crystal & symmetry & system & theory & remark & result \\
\hline
non-crystalline Ga-Zn oxide of metal composition Ga:Zn = 1:1 & - & O atom (bonded to 1 Ga and 3 Zn; 2.97 Å from the defect) at an O vacancy holding two H (charge +2; as one H on metal and a hydroxyl; the missing O was bonded to 2 Ga and 1 Zn; nearest metals Ga at 1.8 Å, Zn at 2.2 Å, Ga at 2.9 Å, Zn at 3.1 Å and Ga at 3.2 Å) & r2SCAN & not checked against measurements; a learned potential made the glass; without the cell's charged background, about 0.2 eV higher per unit of positive charge; with the core hole its sign may differ & initial-state O 1s binding energy relative to the average for oxygen in the defect-free film -0.03 eV; O 1s binding energy shift in the initial-state approximation, relative to the same atom without the defect 0.56 eV \\
Cu & Fm$\bar{3}$m, #225 & periodically ordered alloy containing 1 Ir_Cu per 16 Cu lattice sites, Cu$_{15}$Ir (neutral, Im-3m), loaded in tension along [110] with the transverse and shear stresses relaxed & r2SCAN & - & lateral strain normal to both the tensile axis and [001] at 1% elongation 0.2 %; lateral strain normal to both the tensile axis and [001] at 2.5% elongation 0.4 %; lateral strain normal to both the tensile axis and [001] at 5% elongation 1.0 %; lateral strain normal to both the tensile axis and [001] at 6.2% elongation 1.4 %; lateral strain normal to both the tensile axis and [001] at 7.5% elongation 1.8 %; lateral strain normal to both the tensile axis and [001] at 8.1% elongation 2.1 % \\
α-Ga$_2$O$_3$ (R-3c) with 1.56 at.% of the Ga sublattice occupied by Sn (6.5×10^20 cm^-3) & - & periodic charge-neutral doping, pristine r2SCAN lattice constants, SOC not included & TASK on r2SCAN geometries & the same calculation in HSE06 missed its lab check & computed change in the gap between the host-like VBM and CBM on doping -0.066 eV \\
Al & Fm$\bar{3}$m, #225 & iridium diffusing by the vacancy mechanism, replacing aluminum, with an aluminum-site vacancy as its partner & r2SCAN & - & m_Ir at the TS 0 μB; defect relaxation volume in the saddle-point configuration -2.6 Å^3; nearest iridium-aluminum distance at the transition state 2.41 angstrom \\
isolated Sb adatom at the B-type step (triangular microfacet) on Au(111) & - & - & PBEsol & - & energy at the lower step edge relative to the terrace -0.546 eV \\
B4 ZnO & - & sodium-sulfur pair (Na$_\text{Zn}$–S$_\text{O}$), charge +1, atom: Na with 5 O at 2.16 to 2.72 Å, 3 Zn at 2.61 to 2.79 Å and 1 S at 2.68 Å, part of the defect & r2SCAN & - & ground-state Bader charge of Na 0.84 e \\
bare (10$\bar{1}$0)-oriented GaN substrate & - & etch step *NH2 + *NH → *N + NH3(g) (NH3 forming from NH2 and a neighbouring NH; once the site has reacted with 3 HBr), 0.99 nm² slab model & r2SCAN+rVV10 & not checked against measurements; a better way to the gas may need less; includes a rearrangement after desorption & desorption energy of the gas-phase product 1.36 eV \\
partially F-terminated AlN(0001) (three F to every four top Al atoms) & - & Cl atom (bonded to Si, and to Al of the surface; Cl-Si 2.34 Å, Cl-surface Al 2.33 Å; one of 2 alike) of intact adsorbed SiCl4, at a coverage of 1.00/nm² & HSE06 ΔSCF on r2SCAN+rVV10 geometries & not checked against measurements; the slab has an unscreened polarization field; at best metastable, as a reacted form is lower; a bond of the surface opens & chemical shift ΔE$_b$ of the chlorine 2p3/2 binding energy relative to chlorine bonded to silicon in SiCl$_4$ vapour -0.66 eV \\
C-type Sc$_2$O$_3$ & - & zirconium-vacancy pair (Zr$_\text{Sc}$–V$_\text{O}$), charge -1, on the Sc site with 6 O at 2.08 to 2.16 Å, atom: O with 3 Sc at 2.07 to 2.16 Å and 1 Zr at 2.28 Å, 2.3 Å from the defect & PBEsol ΔSCF on r2SCAN geometries & such values missed their lab check & E$_B$(O 1s) − E$_B$(O 1s, perfect crystal) -0.27 eV \\
4H-SiC & P6$_3$mc, #186 & arsenic-magnesium pair (As$_\text{Si}$–Mg$_\text{Si}$), 4H polytype, charge +1, spin 1, on the hexagonal site of Si and the quasi-cubic site of Si, about Cs symmetry, nucleus: C with 3 Si at 1.85 to 1.86 Å and 1 Mg at 2.13 Å, with the most spin & r2SCAN on HSE06 geometries & in a test radical the isotropic part was over 25% off the all-electron value & ¹³C isotropic hyperfine parameter a$_{iso}$ 34.4 MHz; b(¹³C) (where A∥ = a + 2b) 22.4 MHz \\
Al8SbAs7 & F-43m & Bi on Sb's site, an ordered alloy & r2SCAN & - & Q$_{Bader}$(Bi), q = 0 -1.84 e \\
In-Ga-Zn oxide (amorphous, 2:1:3 metal atomic ratio) & - & Zn atom (neighbours O at 1.94, 1.96, 2.01 and 2.10 Å; nearest metal Zn at 2.90 Å; 2.44 Å from the defect) at interstitial H (charge +1; as a hydroxyl; nearest metals Zn at 2.4 Å, Zn at 2.4 Å, In at 2.5 Å, In at 2.6 Å and In at 2.7 Å) & r2SCAN & not checked against measurements; a learned potential made the glass; without the cell's charged background, about 0.2 eV higher per unit of positive charge; with the core hole its sign may differ & initial-state Zn 1s binding energy relative to the average for zinc in the defect-free film 0.33 eV; Zn 1s binding energy shift in the initial-state approximation, relative to the same atom without the defect 0.36 eV \\
one Sr atom on a free-standing trigonal-prismatic (1H) MoTe$_2$ monolayer lacking one Te atom in the upper face and the Te atom directly beneath it & - & - & r2SCAN+rVV10 & not checked against measurements; leaving the opening costs more & permeation barrier across the sheet, referenced to the landing site 1.27 eV; trans-sheet penetration energy barrier measured from the deepest adsorption or binding site 1.86 eV \\
clean strained Si(001)-(2×1), ε$_∥$ = −3.0% & - & neutral Ga atom on Si's site, lateral cell area of 2.22 nm² & r2SCAN+rVV10 & this method missed its lab check; may include the trapping of the dopant's carrier & segregation energy from layer 9 to the surface layer, negative if favorable -1.02 eV; segregation energy to the 2nd atomic layer from the 9th (negative = energetically favored) -0.44 eV; E$_{seg}$(9→3), inter-row site, negative = favourable -0.23 eV; layer-9-to-layer-3 segregation energy, beneath-dimer-row position, negative values favour segregation -0.48 eV; layer-9-to-layer-4 segregation energy, inter-row position, negative values favour segregation -0.15 eV; E$_{seg}$, 9th → 4th layer, under a dimer row (negative if favorable) -0.11 eV \\
amorphous InGaZnO4 (cooled at 3 K/ps) & - & H atom (neighbours Zn at 1.74 Å (which has 4 O), In at 1.85 Å (4 O); nearest O at 2.42 and 2.50 Å) at an O vacancy with one H 2.4 Å away (charge -1; as H on metal; the missing O was bonded to 2 Ga and 1 Zn; the metals nearest to the vacant site are Zn at 1.4 Å, Ga at 1.4 Å, Ga at 2.0 Å, Zn at 3.4 Å and Zn at 3.7 Å) & r2SCAN & such values missed their lab check, which had only other elements; a learned potential made the glass; it may ionize in a larger cell; metals trap two of the electrons, and in HSE06 such forms are almost never as stable as charge +1; the sign means little, as η is near 1 & NQCC C_Q for ²H 0.039 MHz; EFG asymmetry parameter η 0.91 \\
O interstitial defect near the Al$_2$SiO$_5$–GaN(0001) interface & - & 0.4 Å into the amorphous Al2SiO5 from interface 2, the N face, (000-1), of GaN against Al2SiO5, bonded to 1 H + 1 N at charge 0, bonded to 2 Al at charge -2 & HISS & one site in one model; includes a wider rearrangement of the stack; the defect moves or rebonds away from this site; the same calculation in HSE06 missed its lab check & Fermi level position above the GaN VBM where the stable charge state changes between 0 and -2 0.91 eV \\